With LDA, we obtain for a free-standing 2D crystal of orthorhombic GeSSeSn (space group Pmc2_1) (N = 4 layers) (remark: doubtful) an ionization potential (IP) of 4.8 eV.

With r2SCAN, we obtain for the (100) surface of In2NAs (space group Pmn21) (7.8 Å film) an ionization potential (IP) of 5.3 eV.

Calculations on the (100) surface of α-PbO2-type SnO2 (space group Pbcn) (9.6 Å film) with PBE yield an ionization potential (IP) of 7.9 eV. In the lab, SnO2 (P42/mnm) shows an ionisation energy of 8.6 eV.

Calculations on the (110) facet of orthorhombic indium gallium phosphide (InGa2P3) (space group Cmc2_1) (11.6 Å thick layer) with r2SCAN yield an ionization potential (IP) of 5.6 eV.

Calculations on a monoclinic Al2AsGa2N3(010) slab (space group Cm) (6.8 Å thick layer) with PBE yield an ionization potential (IP) of 5.2 eV.

With HSE06@PBE, we obtain for a free-standing 2D crystal of orthorhombic lead selenide (PbSe) (space group Cmcm) (N = 4 layers) an ionization potential (IP) of 4.8 eV.

With PBEsol, we obtain for an α-quartz O2Si(0001) slab (space group P3_221) (7.3 Å thick layer) an ionization potential (IP) of 8.5 eV. In the lab, O2Si (amorphous) shows an ionisation energy of 9.4 eV.

With PBEsol, we obtain for a free-standing 2D crystal of monoclinic HfSSe (space group Cm) (N = 2 layers) an ionization potential (IP) of 5.8 eV.